Within DFT-PBEsol, InGa$_{4}$ScN$_{6}$ (Pmm2, orthorhombic) is found to have an enthalpy of mixing ΔH$_{mix}$ from the Pmm2 end members Ga$_{5}$ScN$_{6}$ and In$_{5}$ScN$_{6}$ of 12.78 meV atom⁻¹ and a reciprocal of the direction-averaged inverse hole effective mass of 0.491 m0. In$_{4}$GaScN$_{6}$ (Pmm2, orthorhombic) was studied in DFT-HSE06, where its enthalpy of mixing ΔH$_{mix}$ from the Pmm2 end members Ga$_{5}$ScN$_{6}$ and In$_{5}$ScN$_{6}$ equals 13.94 meV atom⁻¹.